We ran r2SCAN ΔSCF on r2SCAN+rVV10 geometries on an O atom (bonded to H and O, and to Hf of the surface; donating an H bond to O) of intact adsorbed H2O2 on hydroxylated m-HfO2(-111) with terminal and bridging OH coverages of 2.3 and 2.3 nm⁻² (adsorbed at a surface density of 0.76 × 10¹⁴ per cm²) (remark: its lab check passed, but had no case like this; less sure, as electrons probably drifted into a level that the hole pulls down) and found that its O 1s core-level binding energy (CLBE, from the surface's pre-adsorption vacuum level, aligned to one measured peak) is 538.74 eV, its O 1s binding energy shift relative to the substrate peak is 3.53 eV and its final-state contribution to the O 1s core-level shift relative to the substrate peak is 1.28 eV. When a surface O atom (bonded to Si, and to Hf of the adsorbate; 0.3 Å below the adsorbate-free surface's top heavy atom) beside the adsorbed product of the step O-HfCl2(OH)* + H2O → O-HfCl(OH)2* + HCl (earlier: HfCl4 binds at O-H and loses Cl as HCl, then H2O replaces the grafted group's Cl with OH, releasing HCl) on (101) surface of α-cristobalite SiO2 with a single-silanol density of 4.9 nm⁻² (adsorbed at a surface density of 0.61 × 10¹⁴ per cm²) is calculated with PBEsol ΔSCF on r2SCAN+rVV10 geometries (remark: its lab check passed, but had no case like this; the product may have lower forms), the O 1s core-level binding energy (CLBE, from the surface's pre-adsorption vacuum level, aligned to one measured peak) is 537.33 eV and the O 1s binding energy shift relative to the substrate peak is -0.61 eV. We ran PBEsol ΔSCF on r2SCAN+rVV10 geometries on an O atom (in C2H7OSi; bonded to H and Si, and to Al of the surface) of reacted SiMe3(OH) (split into C2H7OSi (on Al and O) and CH3 (on Al)) on clean α-Al2O3(0001) surface (adsorbed at a surface density of 0.73 × 10¹⁴ per cm²) (remark: its lab check passed, but had no case like this; other products may be lower) and found that its O 1s core-level binding energy (CLBE, from the surface's pre-adsorption vacuum level, aligned to one measured peak) is 539.16 eV and its O 1s binding energy shift relative to the substrate peak is 3.70 eV.